Computed values

[HSE06] Hf6GaBi2 (#189), neutral Hf-on-Bi antisite defect, 27-atom host supercell: DOS within ~0.4 eV of E_F = 0.427 states/eV per atom
[LDA] Zr3Ti3Ge2Si (#189): DOS within ~0.4 eV of E_F = 0.773 states/eV per atom
[r²SCAN] Al4Zr2C5 (#12), substitutional Sc on the Zr site, sublattice concentration 1/6: DOS within ~0.4 eV of E_F = 0.159 states/eV per atom
[r²SCAN] RuPtAl2 (#123), substitutional Ni on the Pt site, sublattice concentration 1/8: DOS within ~0.4 eV of E_F = 0.178 states/eV per atom
[HSE12s] Sr2InSn (#225), neutral Sr vacancy, 32-atom host supercell: DOS within ~0.4 eV of E_F = 0.531 states/eV per atom
[vdW-DF-cx] Sr2IrAuIn4 (#38), neutral Au-on-Ir antisite defect, 32-atom host supercell: DOS within ~0.4 eV of E_F = 0.460 states/eV per atom
[GGA-PBEsol] Sc2CoSi2 (#127), neutral Si vacancy, 30-atom host supercell: DOS within ~0.4 eV of E_F = 0.796 states/eV per atom
[HSE06] Sr3CaAl8 (#156), substitutional Na on the Sr site (next to 12 Al and 4 Sr), sublattice concentration 1/9: DOS within ~0.4 eV of E_F = 0.399 states/eV per atom
[HSE06] D022 NbPd3 (#139), substitutional Hf on the Nb site, sublattice concentration 1/9: DOS within ~0.4 eV of E_F = 0.330 states/eV per atom
[HSE06] Zn3Al2Sn3N8 (#6), substitutional Pb on the Sn site (site 1 of 3), sublattice concentration 1/6: DOS within ~0.4 eV of E_F = 0.081 states/eV per atom
[r2SCAN+SOC] In2Se (#194): DOS within ~0.4 eV of E_F = 0.275 states/eV per atom
[vdW-DF2] SrPdP (Amm2): DOS within ~0.4 eV of E_F = 0.556 states/eV per atom
[GGA-PBEsol] Nb2MoCN2 (#156), substitutional Sb on the Nb site (next to 3 C and 3 N), sublattice concentration 1/8: DOS within ~0.4 eV of E_F = 0.138 states/eV per atom
[r²SCAN] Fe4CoPd2Ni (I4/mmm): DOS within ~0.4 eV of E_F = 0.750 states/eV per atom, spin polarization near the Fermi level = -66.59 %, largest local spin magnetic moment μ_spin = 3.001 Bohr magnetons
[HSE06] La2Co3NiSi4 (#21): DOS within ~0.4 eV of E_F = 0.365 states/eV per atom, spin polarization near the Fermi level = 7.45 %, largest local spin magnetic moment μ_spin = 1.664 Bohr magnetons
[HSE06] Ca2CoNi3P4 (#115), neutral Co vacancy, 40-atom host supercell: DOS within ~0.4 eV of E_F = 0.253 states/eV per atom, spin polarization near the Fermi level = 10.98 %, total spin moment per cell = 10.46 Bohr magnetons, largest local spin magnetic moment μ_spin = 1.961 Bohr magnetons
[HSE06] Y3Au2Al (P4/mmm), neutral Al-on-Au antisite, 24-atom cell: DOS within ~0.4 eV of E_F = 0.437 states/eV per atom
[HSE06] Cs2MoBr6 (#225), substitutional Te on the Br site, sublattice concentration 1/24: DOS within ~0.4 eV of E_F = 0.013 states/eV per atom, total spin moment per cell = 7 Bohr magnetons, largest local spin magnetic moment μ_spin = 1.654 Bohr magnetons
[HSE06] Y2AgSn (#123), neutral Sn vacancy, 32-atom host supercell: DOS within ~0.4 eV of E_F = 0.666 states/eV per atom
[HISS] V2Ir9Zn (#123), substitutional Ga on the Zn site, sublattice concentration 1/4: DOS within ~0.4 eV of E_F = 0.477 states/eV per atom
[r²SCAN] Mo4Cr3 (#65), substitutional W on the Mo site (14-fold site), sublattice concentration 1/16: DOS within ~0.4 eV of E_F = 0.893 states/eV per atom
[mBEEF] D019 Ti3Sn: DOS within ~0.4 eV of E_F = 1.117 states/eV per atom
[HSE06] Hf3NbO (#166): DOS within ~0.4 eV of E_F = 0.403 states/eV per atom
[r2SCAN-L] HfZr6In (#187), substitutional Ta on the Zr site (site 1 of 2), 5.56% Ta doping: DOS within ~0.4 eV of E_F = 0.996 states/eV per atom